Computed values

compound  symmetry  case  method  remark  result
amorphous 1:4:1 indium-gallium-zinc oxide  -  Ga atom (with a share of the trapped electrons; neighbours O at 1.86, 1.87 and 2.00 Å; nearest metal Ga at 2.47 Å; 1.52 Å from the defect) at an O vacancy (charge 0; the missing O was bonded to 3 Ga; nearest metals Ga at 1.5 Å, Ga at 1.7 Å, Ga at 2.5 Å, Ga at 3.3 Å and Ga at 3.5 Å)  DFT-r2SCAN  such values missed their lab check; a learned potential made the glass  ⁷¹Ga quadrupolar coupling constant C_Q 23.4 MHz; ηQ 0.56
α-cristobalite SiO2(101) with 4.9 single silanols per nm²  -  reaction O-WCl4* + BH3 → O-WHCl3* + BH2Cl (ligand swap with a co-reactant; following O-H* + WCl5 → O-WCl4* + HCl; the grafted W is bonded to one O and one OH of the surface), 1.63 nm² cell  r2SCAN+rVV10  not checked against measurements  adsorption energy before reaction (negative if bound) -0.98 eV; reaction energy ΔE, separated reactants → separated products 0.15 eV; energy of the separated products relative to the separated reactants, at the best site found 0.07 eV; pre-desorption reaction energy, from separated reactants to adsorbed products -0.67 eV; product desorption energy 0.82 eV
3C-silicon carbide  F-43m  Si-site Zn (ZnSi), 3C polytype, charge +1, spin 3/2, about Td symmetry, nucleus: Si with 4 C at 1.88 to 1.89 Å, 3.59 Å from the atom with the most spin, mean of 6 alike  DFT-HSE06  -  spin-up minus spin-down electron count in the atom's Voronoi cell 0.000 electrons
β-Ga2O3 (C2/m) with Pb on 4.17% of the Ga sites (1.6×10²¹ cm⁻³)  -  periodic array of neutral dopants, site beside 6 O, at the undoped r2SCAN lattice, site symmetry m, no spin-orbit coupling  DFT-r2SCAN  not checked against measurements; another form is close in energy, and other methods may prefer it; its carriers are neither clearly free nor bound  computed mean energy of the minority-spin Pb s level in the gap (above the valence band edge) 2.89 eV; computed bottom of the minority-spin Pb s level in the gap (above the valence band edge) 2.51 eV; computed top of the minority-spin Pb s level in the gap (above the valence band edge) 3.01 eV; filling of the minority-spin Pb s level in the gap 2 %; share on Pb of the minority-spin Pb s level in the gap 37 %
gas-phase formation of Rh(OH)₃ and HCl from Rh(OH)₂Cl and H₂O by protonolysis  -  -  PBE0-D3(BJ)//ωB97X-D3(BJ)  the same calculation in ωB97M-V missed its lab check on transition metals' reaction enthalpies  ΔHr(T = 298 K) 60.6 kJ/mol
gas-phase ion-pair formation e⁻ + Nb(SiMe3)Cl4 → NbCl4⁻ + SiMe3⁺ + e⁻  -  -  r2SCAN-D4//ωB97X-D3(BJ)  not checked against measurements  minimum energy thermochemically required for the reaction at 0 K 5.41 eV
aqueous conversion of [La(NO3)(OH)(H2O)6]⁺ (distorted dodecahedral, singlet, ligand bound by 1 O) to [La(NO3)(OH)(H2O)5]⁺ (dodecahedral, singlet, ligand bound by 2 O)  -  balanced by liquid water; ligand, in any protonation state: nitrate  PBE0-D3(BJ)/SMD//B3LYP-D4 with no outer waters  not checked against measurements  standard Gibbs free energy change at 25 °C -12.0 kJ/mol
vacancy-compensated La-doped rocksalt Zn₀.₆₇Mg₀.₃₃O (La on 8.33% and vacancies on 4.17% of all cation sites)  -  fully relaxed Zn₂₆Mg₁₆La₄O₄₈ supercell, one special quasi-random structure  r2SCAN+rVV10  not checked against measurements  lattice constant a 4.344 Å
rutile TiO2  P42/mnm  Ag on Ti's site, charge -2, spin 1/2, about C2h symmetry, nucleus: Ti with 6 O at 1.81 to 2.03 Å, 2.95 Å from the atom with the most spin, mean of 2 alike  PBEsol on HSE06 geometries  hardly checked against measurements for such a metal  ⁴⁷Ti isotropic hyperfine coupling constant 0.77 MHz; A_dip(⁴⁷Ti) (A∥ = A_iso + 2A_dip) 0.09 MHz
rhodium silicide (RhSi)  Pnma  Ca impurity, chemical potentials bounded by the elemental phases or spontaneous vacancy formation, competing compounds not considered  RPBE on r2SCAN geometries  the same calculation in r2SCAN missed its lab check; this route is in doubt  equilibrium activation energy Q for diffusion via Si vacancies in the Rh-rich limit, measured from its lowest-energy site 1.87 eV; Q (V_Si mechanism, equilibrium, Si-rich, from the most stable site) 4.30 eV
monoclinic zirconium oxide  -  Zr-site Ti adjacent to Zr-site Sr (TiZr–SrZr), minimum-energy configuration at every charge state  DD-r2SCAN  the pair may not be bound; not checked against measurements  relaxation volume at charge -3, Fermi level at the top of the valence band 15.9 Å³; ΔV_rel (q = -3, EF = EC) 15.0 Å³
Ni at the Σ7 (321)[-111] symmetric tilt grain boundary in fcc Rh  -  1.23 solute atoms per nm²  RPBE  the same calculation in r2SCAN missed its lab check  E_seg at the most stable site (reference: most stable site in bulk Rh, negative = bound) -0.24 eV
reaction MoCp(CO)2(NO)* → Mo(CO)2(NO)* + (Cp)* on Mo(110) precovered with 4.6 NH per nm²  -  slab cell with a surface area of 1.75 nm²  optB88-vdW//rev-vdW-DF2  the same calculation in rev-vdW-DF2 missed its lab check on clean surfaces' barriers; the barrier may be far too high, as the path may not begin at the reactant's lowest pose; DFT didn't follow the whole path  transition-state energy referenced to the vapor-phase reactant -2.63 eV
InN (P63mc) with Sn on 6.25% of the In sites (2.0×10²¹ cm⁻³)  -  periodic array of neutral dopants, at the undoped r2SCAN lattice, no spin-orbit coupling  LAK on r2SCAN geometries  the same calculation in HSE06 missed its lab check  rigid-band blue shift of the absorption edge of the undoped host at the same electron density 2.276 eV; electron optical mass (pristine host, rigid-band model, same carrier concentration) 0.556 m₀; unscreened intraband plasma energy ħω_p of the dopant-free host with the Fermi level rigidly shifted to the same electron density 2.23 eV
Nb2N  P-31m  Be on Nb's site  DFT-r2SCAN  -  Be Bader charge 1.10 e; atomic magnetic moment of beryllium 0 μ_B; defect relaxation volume -3.3 Å³; shortest beryllium-nitrogen distance 1.73 Å
Ir(111) at a terrace loading of 1.0 Cl/nm²  -  etch step *IrCl2 + *Cl → IrCl3(g) (the Ir is an adatom, and takes Cl from the terrace), 1.02 nm² slab cell  rev-vdW-DF2//r2SCAN+rVV10  not checked against measurements; a lower path may exist; a structure isn't fully relaxed; other bonds change too  activation energy 0.36 eV
titanium disilicide (TiSi₂)  Cmcm  cleavage along the (010) plane, C49 structure, setting with b the long axis and a < c  DFT-r2SCAN  this method missed its lab check; leaves out plastic flow and lattice trapping  lowest mode-I Griffith critical stress intensity KG among all crack-front directions 0.89 MPa m^0.5; Griffith K_Ic for the toughest crack-front direction 0.91 MPa m^0.5
the reaction SiClCH3* → SiCH3* + Cl* on Co/Si-terminated CoSi2(110)  -  -  harmonic transition-state theory on optB88-vdW//rev-vdW-DF2  the same calculation in rev-vdW-DF2 missed its lab check on barriers  log10 kf(200 °C) in s⁻¹ 9.1; log10 kf(300 °C) in s⁻¹ 9.7; log10 kf(400 °C) in s⁻¹ 10.2; lg(k_rev/s⁻¹) at 300 °C, site-normalised, unit coverages 7.6
wurtzite gallium(III) nitride  -  Ga-site Na (NaGa), charge 0, Cs but nearly C3v symmetry, local vibrational mode: the 4th highest of 4, mostly of atoms other than the defect's Na, in a phonon gap  DFT-r2SCAN  its lab check passed, but had no case like this; a nearby empty level may soften the modes too much  harm. freq. 464 cm-1
Se vacancy with added 2 H near the interface of amorphous Al2O3 on monolayer WSe2  -  at a depth of 1.6 Å in single-layer WSe₂ from interface 1  HSE06+D3(BJ)  one site in one model; includes a wider rearrangement of the stack; this method missed its lab check  +2/+1 transition energy above the valence-band top of single-layer WSe₂ 0.37 eV; +1/0 transition energy above the valence-band top of single-layer WSe₂ 1.06 eV; 0/-1 transition energy above the valence-band top of single-layer WSe₂ 1.21 eV; 0/-2 transition energy above the valence-band top of single-layer WSe₂ 1.35 eV; -1/-2 transition energy above the valence-band top of single-layer WSe₂ 1.49 eV
polar Pca2_1 ZrO₂(001) slab between the (111) faces of two gold electrodes shorted together  -  single-domain slab with 8 cation planes, fcc gold strained to fit it, atomically abrupt interfaces, polarization measured from the cubic fluorite structure  RPBE on r2SCAN+rVV10 geometries  the same calculation in r2SCAN+rVV10 missed its lab check; an electrode reconstructed; includes any change in the interface's bonding  ΔφBn on switching P from pointing toward the electrode to pointing away from it -0.16 eV
a-WO₃  -  reaction W-O + H2O → W-OH + H-O of one molecule with one W-O bond, single site chosen for a low-energy product: bond length 1.84 Å, W under attack with 4 O neighbors, departing O with 2 W neighbors and a bond angle of 122°  PBE0-D3(BJ) on r2SCAN+rVV10 geometries  not checked against measurements; a learned potential made the glass; other bonds change too; its cells are open ones, with large voids; the search is unsure in glasses with a metal  energy of the pre-reaction complex relative to the gas-phase molecule and the bare glass -0.48 eV
barium- and niobium-codoped Hf₀.₅Zr₀.₅O₂, space group Pbcn (No. 60), cation-site fractions 6.25% Ba and 12.5% Nb  -  fully relaxed Hf₁₃Zr₁₃Nb₄Ba₂O₆₄ supercell, one special quasi-random structure  DFT-r2SCAN  not checked against measurements  smallest pseudocubic lattice constant 4.968 Å; intermediate axis length of the pseudocubic unit cell 5.253 Å; largest pseudocubic lattice parameter 5.706 Å
wurtzite aluminum nitride  -  N monovacancy adjacent to Al-site B (VN–BAl), charge +2, spin 1/2, about Cs symmetry, nucleus: Al with 3 N at 1.84 to 1.85 Å, with the most spin, mean of 2 alike  DD-PBE0 on HSE06 geometries  the isotropic part lacks core polarization  ²⁷Al isotropic hyperfine coupling constant 97.0 MHz; b(²⁷Al) = (A∥ − A_iso)/2 16.2 MHz
amorphous indium-zinc oxide (2:1 In:Zn)  -  O atom (bonded to 3 In at 2.04 to 2.17 Å), defect-free quenched configuration #7  DFT-r2SCAN  such values missed their lab check; a learned potential made the glass  ¹⁷O quadrupole coupling constant (C_Q) 2.86 MHz; ηQ 0.46
gas-phase silylation reaction MoOF₄ + SiHCl₃ → MoO(SiCl₃)F₃ + HF  -  -  r2SCAN-D4//ωB97X-D3(BJ) (ωB97X-V for some structures)  not checked against measurements  activation enthalpy at 298 K relative to the separated reactants on the singlet surface 184.2 kJ/mol
amorphous HfO₂ with 6.7 F atoms/nm²  -  intact adsorbed Ru(EtCp)2, areal coverage of 0.84 per square nanometer  r2SCAN on r2SCAN+rVV10 geometries  one small patch, and a learned potential made the glass; the surface is metastable, as it has a lower form  ΔE_vac (adsorbate-covered minus adsorbate-free surface) -0.71 eV
gaseous MoCl3(NEt2)  -  name: trichloro(diethylamido)molybdenum  binary-encounter-Bethe (BEB) theory on G0W0 levels//ωB97X-D3(BJ)  not checked against measurements  total electron-impact ionization cross section at 70 eV 29.6 Å²; total electron-impact ionization cross section at 100 eV 28.6 Å²; total electron-impact ionization cross section at 200 eV 22.4 Å²; total electron-impact ionization cross section at 500 eV 13.0 Å²; total electron-impact ionization cross section at 1000 eV 7.82 Å²
wet-etch step in which HF in water breaks the Si-Ge bond of the SiGe cluster model SiF₃-Ge(SiH₃)₃  -  3 added explicit waters, c(etchant) = 1 mol/L, along the associative path  ωB97M-V/SMD//B3LYP-D4  this method missed its lab check; B3LYP-D4 and ωB97M-V disagree, so the saddle may be misplaced; ωB97M-V's barriers for Ge and SiGe are far above those from measured etch rates  free energy of activation ΔG_act (25 °C, max. rise from reactants or any prior minimum) 62.5 kJ/mol; common logarithm of the transition-state theory (TST) rate per bond per second in 1 molar etchant at 25 °C 1.8; dilute-limit log k at 25 °C (k = second-order Eyring rate constant per bond in M⁻¹ s⁻¹) 1.8
zincblende gallium(III) arsenide  -  As monovacancy adjacent to As-site C (VAs–CAs), M_tot = 1 μ_B at q = +1, M_tot = 0 μ_B at q = 0  DD-r2SCAN  one charge is never the lowest (negative U); one vibration describes it poorly; from an extrapolated curve; such values missed their lab check  Huang–Rhys S of the final charge state +1 after a vertical transition at the geometry of charge state 0 75
diamond cubic silicon  -  Cl in an interstitial position adjacent to a substitutional As atom (Clᵢ–As(Si)), M_tot = 0 μ_B at q = +2, M_tot = 1 μ_B at q = +1  HISS  one charge is never the lowest (negative U); the pair isn't bound at some charges  mass-weighted lattice relaxation ΔQ between the +2 and +1 charge states 2.08 amu^½ Å; max. atomic displacement, +2/+1 0.29 Å
the reaction Al(CH3)3Cl* + Cu* → Al(CH3)2Cl* + Cu(CH3)* on Al/Cu-terminated θ-CuAl2(101)  -  -  RPBE//rev-vdW-DF2  the barrier may be too low, as DFT didn't follow the whole path; a lower minimum lies just before the saddle  activation energy Ea (reference: reactants adsorbed separately) 0.35 eV